Calculated properties

LDA run on anatase cell of 8 TiO₂ units in which beryllium replaces 1 of the titanium atoms and fluorine replaces 2 of the oxygen atoms, most stable configuration found, cell and ions fully relaxed, P1 symmetry, ideal anatase axes (a ≤ b), single-domain response at fixed strain, T = 0 K (remark: the same calculation in r2SCAN+rVV10 missed its lab check; the cell is polar, so this may be a frozen ferroelectric's response) finished: large-signal permittivity along a over ±1 MV/cm = 42.9, change in a-axis polarization from 0 to 1 MV/cm for the field polarity with the smaller response = 3.71 μC/cm2, ESD at 1 MV/cm along a (stiffer bias polarity) = 1.84 J/cm³, induced polarization P_ind (1 MV/cm, E ∥ a, softer sense) = 3.72 μC/cm2, Wst (1 MV/cm, E ∥ a, softer sense) = 1.85 J/cm³
PBEsol run on (Ca, H) co-doped anatase TiO₂ (1 Ca_Ti + 2 H_i in 16 f.u.), most favorable arrangement found, C2 symmetry, no external stress, a ≤ b in the ideal anatase frame (remark: the same calculation in PBEsol on the r2SCAN+rVV10 structure missed its lab check) finished: optical dielectric constant along the a axis = 6.30, electronic dielectric constant ε∞ along b = 6.30, optical-frequency dielectric constant for E ∥ c = 5.88
r2SCAN+rVV10 run on Co/1T-TiS₂ monolayer with one upper-face S monovacancy (one Co atom, no substrate) (remark: this method missed its lab check) finished: Eb at the lowest-energy site, relative to the free atom (positive = bound) = 4.17 eV, energy of the transition state for crossing the sheet, with the free atom as zero = -2.50 eV, most favorable site energy measured from bulk cobalt = 0.72 eV, E_f of the penetration transition state (μ_Co = bulk Co) = 2.39 eV, energy of the most strongly bound site measured from the adatom state on the pristine sheet = 0.05 eV, energy at the top of the pass-through path measured from the adatom state on the pristine monolayer = 1.72 eV
r²SCAN run on non-crystalline InGaZnO₄ formed by cooling at 3 kelvin per picosecond, O atom (bonded to 3 In and 1 Zn; 2.58 Å from the defect) at an O vacancy holding one H (charge +1; as H on metal; the missing O was bonded to 2 Ga and 1 Zn; nearest metals Ga at 1.8 Å, Ga at 2.0 Å, Zn at 2.7 Å, Zn at 2.9 Å and Zn at 3.2 Å) (remark: such values missed their lab check; a learned potential made the glass) finished: ¹⁷O C_Q = 1.82 MHz, quadrupolar asymmetry parameter ηQ = 0.84
r²SCAN run on AlN (P6₃mc), ordered substitutional alloy with Y occupying 1/4 of the Al sites, wurtzite, charge-neutral Al₃YN₄ supercell, space group P3m1, Y occupying entire (0001) planes, uniaxial tension along [0001], other stress components relaxed finished: volume change at 15% tensile strain = 10.6 %, volume change at 16.2% tensile strain = 12.0 %, volume change at 17.5% tensile strain = 13.8 %
transition-state theory on HSE06-D3(BJ)//r2SCAN+rVV10 run on amorphous TiO2 with 4.1 OH per nm², reaction O-[C5H13O2Si]* + HfCl4 → O-HfCl3* + [C5H13O2Si]Cl* at a full inhibitor layer of trimethoxy(propyl)silane (bound by Si(nPr)(OMe)3 + H* → SiC5H13O2* + CH4O; 2.0 per nm²), 1.46 nm² cell, gas at 10 Pa (remark: not checked against measurements; from a constrained structure, not a true saddle; one patch of a glass that a learned potential made; the product can fall back, so it assumes a further step that takes 1 s; the top may be a constrained point on the way into the layer; with estimated vibrations) finished: log10(net TOF / s⁻¹) at 150 °C, without competing reactions = -7.4, log10(net TOF / s⁻¹) at 250 °C, without competing reactions = -6.9, log10(net TOF / s⁻¹) at 350 °C, without competing reactions = -8.1
HSE06 run on an O vacancy with added Cl near the interface of amorphous SiO2 on amorphous InGaZnO4, 2.2 Å into the amorphous InGaZnO4 from interface 1 (remark: one site in one model; a lower structure may be missing; not checked against measurements) finished: Cl binding energy with EF at the valence band edge of a-InGaZnO₄ (free-atom reference, positive = bound) = 1.14 eV, binding energy of Cl relative to a free Cl atom (positive if bound), Fermi level at midgap of amorphous InGaZnO₄ = 2.45 eV
PBEsol (partly with r2SCAN force constants) + T-matrix and Boltzmann transport run on GaSb-I, aluminum substitutional on gallium (AlGa), neutral, defect concentration 1 × 10²⁰ cm⁻³ (remark: the same calculation in r2SCAN missed its lab check; the host's gap nearly or wholly closes in this functional) finished: lattice thermal conductivity reduction at 300 K = 10 %, defect-induced thermal resistivity at 300 K = 3.9 m K/kW
r2SCAN+rVV10 run on HfF₄ adsorbed on Si-CH₃-terminated a-SiO₂ (4.1 Si-CH₃ nm⁻²), molecularly adsorbed at 0.69 per nm² (remark: one small patch, and a learned potential made the glass) finished: net Bader charge of the adsorbate = -0.11 e, VL shift upon adsorption = 0.83 eV
r²SCAN run on HfO2 (P21/c), baddeleyite structure, axes a < b < c, β = 100°, in compression along [010], other stresses relaxed (remark: past the first instability in r2SCAN) finished: true compressive stress at 10% compression = 27.0 GPa
r²SCAN run on amorphous In-Ga-Zn-O (In:Ga:Zn = 1:3:6), Zn atom (bonded to 4 O; 3.62 Å from the defect) (the lower in shift of 2 such) at interstitial H (charge +1; as a hydroxyl; nearest metals Zn at 2.2 Å, Zn at 2.4 Å, Zn at 2.4 Å, Ga at 2.6 Å and Zn at 2.8 Å) (remark: not checked against measurements; a learned potential made the glass; includes a lasting rearrangement of the glass; without the cell's charged background, about 0.2 eV higher per unit of positive charge; with the core hole its sign may differ) finished: initial-state Zn 1s core-level binding energy shift relative to the Zn average in the defect-free film = -0.30 eV, Zn 1s binding energy shift in the initial-state approximation, relative to the same atom without the defect = 0.02 eV
B3LYP-D4/C-PCM run on third intermediate in the aqueous cleavage of the Si-N bond of SiH2(NH2)-NHSiH3 (a cluster model of hydrogen-rich nitride or polysilazane) by water (helped by H3PO4), 3 further explicit waters, etchant at 1 mol/L, associative path; at this point: adduct finished: Si(central)–N(leaving) bond length = 1.972 Å
r2SCAN+rVV10 run on tetragonal P42/nmc Hf₀.₅Zr₀.₅O₂ with Al substituting 6.25% of the cation sites and charge-compensating vacancies on 1.56% of the O sites, -3% biaxial strain relative to the polar phase's (001) plane, lowest-energy orientation for this phase, one Hf₁₅Zr₁₅Al₂O₆₃ SQS cell (remark: the tetragonal cell is distorted, and is tetragonal only on average) finished: effective coordination of Al atoms = 4.0, average length of bonds to Al = 1.786 Å, effective coordination of Hf atoms = 6.2, average length of bonds to Hf = 2.100 Å, effective coordination of Zr atoms = 6.5, average length of bonds to Zr = 2.128 Å
HSE06 run on θ-Al₂O₃ (C2/m), migration of the N(O)–V(O) pair, path: the lowest for long-range travel along one line, charge +1 (remark: a rival form or path lies close; not checked against measurements) finished: lowest eigenvalue of the saddle-point elastic dipole tensor relative to the orientation-averaged ground state (positive for lattice expansion) = -22.6 eV, intermediate principal component of the activation elastic dipole, saddle point minus orientation-averaged ground state (positive if it expands the crystal) = 8.7 eV, largest principal value of the saddle-point elastic dipole tensor relative to the orientationally averaged ground-state dipole tensor (positive for lattice expansion) = 12.4 eV
HSE06 run on (Si, Sn) co-doped monoclinic ZrO₂ (P21/c) with 6.25% Si and 6.25% Sn on the cation sites, fully relaxed, single Zr₂₈Si₂Sn₂O₆₄ SQS (remark: not checked against measurements; a more distorted form of the stress-free monoclinic phase is lower) finished: pseudocubic short-axis length = 5.114 Å, intermediate edge length of the pseudocubic cell = 5.117 Å, longest pseudocubic lattice constant = 5.374 Å
LAK on r2SCAN geometries run on amorphous In-Ga oxide (In:Ga = 1:2), O atom (bonded to 1 In and 3 Ga; 3.96 Å from the defect) at interstitial H (charge +1; as a hydroxyl; nearest metals Ga at 2.4 Å, Ga at 2.5 Å, In at 2.6 Å, In at 2.9 Å and In at 3.1 Å) (remark: such values missed their lab check; a learned potential made the glass) finished: ¹⁷O C_Q = 4.72 MHz
CCSD(T)//ωB97X-D3(BJ) run on gaseous MoO2S, name: dioxosulfidomolybdenum (remark: not checked against measurements) finished: first vertical ionization energy = 9.82 eV, first adiabatic ionization energy = 9.55 eV, EA_v = 3.04 eV, adiabatic electron affinity = 3.38 eV, negative-ion vertical detachment energy = 3.64 eV
rev-vdW-DF2 run on Ti(CH₃CH(CH₃)O)(NH)* + H* → Ti(NH)* + CH₃CH(CH₃)OH* on the N/Ti-terminated TiN(100) surface (remark: this method missed its lab check; the saddle is only one stage's, and another may be higher; DFT didn't follow the whole path) finished: E_act vs. separately adsorbed reactants = 2.04 eV
r2SCAN + T-matrix and Boltzmann transport run on zinc-blende GeSi, nickel substitutional on germanium (NiGe), modeled as ordered, uncharged defects at 1E20/cm³ (remark: this method missed its lab check; rough, as its electronic state depends on the k-points; the real, disordered material conducts heat much less well) finished: lattice thermal conductivity reduction at 300 K = 81 %, defect-induced thermal resistivity at 300 K = 33 m K/kW
r2SCAN+rVV10 run on otherwise H-terminated 4H-SiC(0001), reaction SiH3Cl(g) → SiH3* + Cl* (dissociative adsorption) at two neighbouring top atoms (bare Si and bare Si), A = 0.98 nm² per surface cell finished: Si-Si bond length of the newly formed bond in the product = 2.40 Å, product-state bond length of the newly formed Cl–Si bond = 2.08 Å
ωB97M-V//ωB97X-D3(BJ) run on the gas-phase protolysis SiCl(CH3)3 + N2H4 → SiCl(CH3)2(NHNH2) + CH4 (remark: this method missed its lab check on activation energies) finished: enthalpy of activation at 298 K (singlet pathway, from separated reactants) = 213.0 kJ mol⁻¹
rev-vdW-DF2 run on the reaction N2O* → NO* + N* on Ru(0001) finished: transition-state N–N bond length for the bond being broken = 1.62 Å, ν‡ (magnitude of the imaginary frequency, fixed slab) = 340 1/cm, transition-state net Bader charge of the adsorbate = -1.18 e, ZPVE correction to the forward barrier height = -0.02 eV
r2SCAN-D4//ωB97X-D3(BJ) run on gas-phase dissociative ionization e⁻ + TiEtCl2 → TiEtCl + Cl⁺ + 2 e⁻ (remark: not checked against measurements) finished: thermochemical threshold Eth(0 K) = 17.97 eV
HSE06 run on (Sr, Hf)-codoped w-AlN with Sr on 25% and Hf on 25% of cation sites, fully relaxed, single Al₂₄Sr₁₂Hf₁₂N₄₈ SQS (remark: the same calculation in r2SCAN+rVV10 missed its lab check) finished: high-frequency dielectric constant perpendicular to the c axis = 5.09, extraordinary component of the high-frequency dielectric tensor, E ∥ c = 5.20
B2GP-PLYP-D3(BJ)//ωB97X-D3(BJ) run on loss of H⁻ from AlH(NiPr₂) on gas-phase electron attachment to leave neutral Al(NiPr₂) (remark: not checked against measurements) finished: thermochemical threshold Eth(0 K) = 1.21 eV
B3LYP-D4/C-PCM run on first transition state for hydrolysis of the Si-O bond of the SiO₂ cluster model Si(OSiH₃)₂(OH)-OSiH₃ in aqueous solution, 3 further explicit waters, in pure water, associative path; at this point: Si-O forms finished: Si(central)–O(leaving) bond length = 1.687 Å, imaginary frequency (absolute value) = 90 1/cm, internuclear distance of the nascent Si–O bond = 2.258 Å, attack angle relative to the bond to the leaving group = 176 °
transition-state theory on r2SCAN+rVV10 (no better than guessing on published processes) run on bare Cu(111) vs. a-Ta₂O₅ (4.7 OH/nm²), initial uptake of HfCl4 after the inhibitor (dimethylamino)trimethylsilane (100 Pa; a full layer wherever it stays), precursor partial pressure 10 Pa (remark: this method missed its lab check on sticking probabilities; first steps on ideal surfaces, not a film's selectivity; one patch of a glass that a learned potential made; the limits are for a further step that takes 1 s or no time; the slab has a lower form; this approach missed its lab check on selectivity) finished: lower estimate of log10 of the relative uptake rate, Cu(111) vs. Ta₂O₅, at T = 150 °C = 26.7, upper limit of the log10 uptake-rate ratio Cu(111)/Ta₂O₅ at 150 °C = 29.7
one-shot HSE06 on r2SCAN+rVV10 orbitals and geometries run on free-standing (001) slab of monoclinic (P21/c) Hf₀.₅Zr₀.₅O₂ with 6 cation layers, alternating Hf and Zr planes, -1.5% biaxial strain, clean surfaces (remark: not checked against measurements) finished: surface formation energy (mean of both faces, relative to the equally strained crystal) = 1.48 J m-2, relative energy (unstrained monoclinic P21/c bulk taken as zero) = 415.3 meV per cation, total energy of the uncleaved crystal at matching strain relative to that of undeformed monoclinic bulk (space group P21/c) = 18.2 meV per cation
optB88-vdW//r2SCAN+rVV10 run on native cobalt oxide, modelled as wurtzite CoO(0001) with 5.7 bridging OH/nm², reaction O-H* + MoO2Cl2 → O-MoO2Cl* + HCl, A = 1.40 nm² per cell (remark: not checked against measurements; other bonds change too; this method nearly closes the oxide's gap) finished: reaction energy including product desorption, relative to the separated reactants = -1.36 eV
HSE06 run on (B, Lu)-codoped w-AlN with B on 8.33% and Lu on 8.33% of cation sites, fully relaxed, single Al₄₀B₄Lu₄N₄₈ SQS (remark: the same calculation in r2SCAN+rVV10 missed its lab check) finished: electromechanical coupling coefficient k_t² = 7.7 %
r2SCAN+rVV10 run on monoclinic (P21/c) Hf0.25Zr0.75O2 with uncompensated vacancies on 1.56% of the O sites, stress-free, one quasi-random Zr24Hf8O63 cell finished: effective coordination of Hf atoms = 6.8, average length of bonds to Hf = 2.130 Å, effective coordination of Zr atoms = 6.6, average length of bonds to Zr = 2.139 Å, effective coordination of O atoms = 3.4, average length of bonds to O = 2.137 Å
B2GP-PLYP-D3(BJ)//ωB97X-D3(BJ) run on gas-phase dissociation SiH3(NsBu2) → SiH3 + NsBu2 (remark: not checked against measurements) finished: ΔE_diss(0 K) = 3.69 eV